A (100) surface slab of YPd2Au8 (~7 Å thick, indexed on the ordered crystal's axes, outermost Au replaced by Li) was studied in MVS, where its electron work function equals 3.8 eV. Within PET-OMAD-S+D3(BJ) (machine-learned potential), triclinic ordered Sr3Al0.5Ga1.5As4 [P1] is found to have a transverse elastic wave velocity in the polycrystal of 2.379 km/s and a Debye temperature (elastic) of 268.6 K. A (0 0 1)-oriented surface of orthorhombic HfNb2Ge [Cmcm] (film 4.1 angstroms in thickness) was studied in r²SCAN, where its specific surface energy equals 2.3 J m⁻². A (0 1 0)-oriented surface of orthorhombic Sc2InN3 [Pmmn] (film 9.1 angstroms in thickness) was studied in EV93, where its E_vac − E_VBM equals 3.3 eV.